Q: What does r2SCAN meta-GGA give for AgNi₄Y₂Ge₃ in P4̄m2?
A: The states at the Fermi level per eV per atom of its element (Y 4d) is 0.72, the states at the Fermi level per eV per atom of its element (Ni 3d) is 0.67, the states at the Fermi level per eV per atom of its element (Ag 4d) is 0.11, the states at the Fermi level per eV per atom of its element (Ge 4s) is 0.038 and the states at the Fermi level per eV per atom of its element (Ge 4p) is 0.48.

Task: estimate the r2SCAN meta-GGA result for Ga₂Ni₄Mg₃ in C2/m.
Answer: states at the Fermi level per eV per atom of its element (Ni 3d) 0.53, states at the Fermi level per eV per atom of its element (Ga 4s) 0.061 and states at the Fermi level per eV per atom of its element (Ga 4p) 0.57